Calculated properties

Formula	Symmetry	Theory	Result
NiGa3	Pnma	r²SCAN	first-neighbor distance r(Ni–Ga) 2.43 Å
W2RhIr	Pmm2	r²SCAN	first-neighbor distance r(W–Rh) 2.71 Å; first-neighbor distance r(W–Ir) 2.72 Å
AgCu3F9	P2_1	r²SCAN+U	first-neighbor distance r(Cu–F) 1.84 Å; first-neighbor distance r(Ag–F) 2.13 Å
Ag5Al4	I4/mmm	r²SCAN	first-neighbor distance r(Ag–Al) 2.79 Å
Cs6MgCl8	Fm-3m	r²SCAN+rVV10	first-neighbor distance r(Mg–Cl) 2.57 Å; first-neighbor distance r(Cs–Cl) 3.37 Å
CaAcOs2N4	I4/mmm	r²SCAN	first-neighbor distance r(Os–N) 1.94 Å; first-neighbor distance r(Ac–N) 2.73 Å; first-neighbor distance r(Ca–N) 2.73 Å
NaAgGa2Cl8	P-3	r²SCAN+rVV10	first-neighbor distance r(Ga–Cl) 2.18 Å; first-neighbor distance r(Ag–Cl) 2.71 Å; first-neighbor distance r(Na–Cl) 3.55 Å
CsSeO2F	P2_1/m	r²SCAN+rVV10	first-neighbor distance r(Se–O) 1.64 Å; first-neighbor distance r(Se–F) 1.89 Å; first-neighbor distance r(Cs–O) 3.05 Å
BaIrGe	P2_13	r²SCAN	first-neighbor distance r(Ir–Ge) 2.42 Å; first-neighbor distance r(Ba–Ir) 3.05 Å
BaIrO3	P6_3mc	r²SCAN	first-neighbor distance r(Ir–O) 2.02 Å; first-neighbor distance r(Ba–O) 2.85 Å
CrNbO4	C2/m	r²SCAN+U	first-neighbor distance r(Nb–O) 1.79 Å; first-neighbor distance r(Cr–O) 1.91 Å
RbUI2Br8	P-1	r²SCAN+rVV10	first-neighbor distance r(I–Br) 2.54 Å; first-neighbor distance r(U–Br) 2.66 Å; first-neighbor distance r(Rb–Br) 3.56 Å
Cu3Sb	P6_3/mmc	r²SCAN	nearest-neighbour Cu–Cu distance 2.56 Å; first-neighbor distance r(Cu–Sb) 2.76 Å
SrNiSn3	Pmn2_1	r²SCAN	first-neighbor distance r(Ni–Sn) 2.48 Å; first-neighbor distance r(Sr–Ni) 3.14 Å
Rh5Cu5B2	F-43m	r²SCAN	first-neighbor distance r(Rh–B) 2.13 Å; nearest-neighbour Cu–Cu distance 2.44 Å
Lu3Ru2Hg	P4/mmm	r²SCAN	first-neighbor distance r(Lu–Ru) 2.83 Å; first-neighbor distance r(Lu–Hg) 3.16 Å